## carbon [Fd-3m], S_C
DFT (r2SCAN) results
QTAIM charge of the S atom with the defect in the +2 charge state: 0.53 e
QTAIM charge of the S atom with the defect in the +1 charge state: 0.61 e
QTAIM charge of the S atom with the defect in the 0 charge state: 0.69 e
QTAIM charge of the S atom with the defect in the -1 charge state: 0.60 e

## bare Mo(110), reaction ZnEt2 → ZnC2H5* + C2H5* (ZnEt2 = diethylzinc), 1.12 nm² cell
rev-vdW-DF2//r2SCAN+rVV10 results
remark: r2SCAN+rVV10 missed its lab check on barriers; from a constrained structure, not a true saddle
activation barrier from the adsorbed state: 1.95 eV
energy of the transition state with respect to the separated reactants: 0.28 eV

## pristine Ru(0001), Cl atom (bonded to Nb) of intact adsorbed NbCl5, θ = 0.99 nm⁻²
r2SCAN on r2SCAN+rVV10 geometries results
remark: a charge-transfer final state, so the main line may lie higher
QTAIM charge of Cl in the presence of the core hole, including the hole's charge: 0.01 e
screening electrons gained by the adsorbate with the core hole (Bader count, which overstates charge transfer): 0.87

## the gas-phase reaction HfCp2Cl2 + SiH(OSiH3)3 → Hf(Si(OSiH3)3)CpCl2 + CpH, second reactant: a molecular model of a hydride; surface modeled: silica
transition-state theory with Eckart tunneling on PBE0-D3(BJ)//ωB97X-D3(BJ) results
remark: not checked against measurements
base-10 logarithm of the limiting high-pressure rate constant k_∞ in cm³ molecule⁻¹ s⁻¹ at 100 °C: -47.6
base-10 logarithm of the limiting high-pressure rate constant k_∞ in cm³ molecule⁻¹ s⁻¹ at 200 °C: -41.0
base-10 logarithm of the limiting high-pressure rate constant k_∞ in cm³ molecule⁻¹ s⁻¹ at 300 °C: -36.7
base-10 logarithm of the limiting high-pressure rate constant k_∞ in cm³ molecule⁻¹ s⁻¹ at 400 °C: -33.6